crystal & system & functional & remark & result \\
\hline
an O vacancy near the interface of Hf0.5Zr0.5O2/SiO2 on Si(001) & 1.0 Å into the amorphous SiO2 from interface 4, the lower (001) face of Si against SiO2, at a site bonded to 2 Si, Fermi level at the VBM of Si, against O2 molecules & HISS & one site in one model; not converged with the cell's size; not checked against measurements & ΔE$_{f}$, charge state +2 5.35 eV \\
N(CH$_{3}$)$_{2}$-precovered Mo(321) (3.6 N(CH$_{3}$)$_{2}$ per nm²) with adsorbed BH$_{2}$ & periodic surface cell of 1.11 square nanometres & optB88-vdW//rev-vdW-DF2 & the same calculation in rev-vdW-DF2 missed its lab check on clean surfaces; the layer rearranges into a higher form than its reference, and a lower one may exist & E$_{f}$ (vs. BH$_{3}$(g), H$_{2}$(g)) -2.17 eV; change in adsorption energy relative to the clean surface (positive = weaker binding) 0.36 eV \\
an O vacancy near the interface of amorphous La2O3 on amorphous HfO2 & 0.4 Å into the amorphous HfO2 from interface 2, at a site bonded to 3 Hf + 1 La, Fermi level at the VBM of amorphous La2O3, against O2 molecules & HISS & one site in one model; not checked against measurements & ΔE$_{f}$, charge state 0 6.80 eV; ΔE$_{f}$, charge state -1 11.56 eV \\
Hf on Si's site near the interface of monoclinic HfO2(001) on amorphous SiO2 & 1.6 Å into the amorphous SiO2 from interface 2, at a site bonded to 4 O, Fermi level at the VBM of monoclinic HfO2, against hcp Hf and Si & HSE06 & one site in one model; includes a wider rearrangement of the stack; its depth differs with its charge; a hybrid's energy for a metal is a doubtful reference; not checked against measurements & ΔE$_{f}$, charge state +1 0.31 eV \\
Al(EtCp)I adsorbed on Al-terminated Ni2Al3(10-11) & - & RPBE//rev-vdW-DF2 & the same calculation in rev-vdW-DF2 missed its lab check; some starts fell apart, so it may be short-lived & E$_{f}$ (vs. Al(s), CH$_{4}$(g), HI(g), H$_{2}$(g)) 6.35 eV \\
Si vacancy defect near the (001) Si/Si$_{2}$N$_{2}$O interface & at a depth of 3.5 Å in the Si from interface 1, site bound to 4 Si, Fermi energy at the Si valence band edge, Si as reference state & HISS & one site in one model; not checked against measurements & ΔE$_{f}$, charge state -2 6.95 eV; ΔE$_{f}$, charge state -3 8.94 eV \\
silicon vacancy close to the interface between a SiO$_{2}$ overlayer and 4H-SiC(11-20) & 6.8 Å into the 4H-SiC from interface 1, at a site bonded to 4 C, Fermi level at the VBM of 4H-SiC, against Si & HISS & one site in one model; the defect moves or rebonds away from this site; not checked against measurements & ΔE$_{f}$, charge state +2 4.05 eV; ΔE$_{f}$, charge state +1 5.42 eV; ΔE$_{f}$, charge state 0 7.83 eV \\
Mo((CH3)3CN)2(N(CH3)2) adsorbed on Si-terminated Mo5Si3(110) & - & rev-vdW-DF2 & this method missed its lab check & E$_{f}$ (vs. Mo(s), CH$_{4}$(g), NH$_{3}$(g), H$_{2}$(g)) 6.30 eV \\
Cu(CF3C(O)CC(CF3)O)(hfac) adsorbed on Al/Cu-terminated η2-CuAl(001) (axes b < c < a) & hfac: hexafluoroacetylacetonate & RPBE//rev-vdW-DF2 & the same calculation in rev-vdW-DF2 missed its lab check; some starts fell apart, so it may be short-lived & formation energy w.r.t. Cu(s) + H$_{2}$O(g) + CH$_{4}$(g) + HF(g) + H$_{2}$(g) 21.15 eV \\
H adatom on Si-precovered tetragonal WSi$_{2}$(112) (Si termination plus 9.6 Si adatoms/nm²) & periodic surface cell of 1.24 square nanometres & r²SCAN+rVV10//rev-vdW-DF2 & the same calculation in rev-vdW-DF2 missed its lab check on clean surfaces; the surface itself rearranges & ΔE$_{form}$, H$_{2}$(g) reference -0.64 eV; change in adsorption energy relative to the clean surface (positive = weaker binding) 0.05 eV \\
SiCH3/ScSi(010) (Sc/Si-terminated, axis convention c < a < b) & - & rev-vdW-DF2 & this method missed its lab check & formation energy relative to CH$_{4}$(g), SiH$_{4}$(g) and H$_{2}$(g) -0.16 eV \\
Ni(CH3NC(CH3)NCH2) adsorbed on Ni/Si-terminated NiSi(010) (axes b < a < c) & - & optB88-vdW//rev-vdW-DF2 & the same calculation in rev-vdW-DF2 missed its lab check & E$_{f}$ (vs. Ni(s), CH$_{4}$(g), NH$_{3}$(g), H$_{2}$(g)) 1.86 eV \\